First-principles data

crystal & symmetry & system & functional & remark & isotropic component of the ¹⁷⁷Hf hyperfine tensor [MHz] & ¹⁷⁷Hf anisotropic hyperfine parameter b (A∥ = a + 2b) [MHz] \\
\hline
monoclinic HfO2 & P21/c & Al on Hf's site next to N on O's site, charge +1, spin 1/2, on the O site with 3 Hf at a mean 2.08 Å, about C1 symmetry, nucleus: Hf with 7 O at 2.03 to 2.27 Å, 4.38 Å from the atom with the most spin & DD-PBE0 on HSE06 geometries & this charge is never the stable one; the isotropic part lacks core polarization & 3.94 & 0.40 \\